Calculated properties

Formula & Symmetry & Method & Result & experiment \\
\hline
α-AlF3 & R-3c & hybrid DFT (HSE06) & theoretical least direct gap 10.71 eV & band gap 11.0 eV (approximate value) \\
MgBe₂N₂ & P3̄m1 & HSE06+D3 & theoretical least direct gap 7.08 eV; density 3.23 g/cm³; energy above competing phases -134 meV/atom & - \\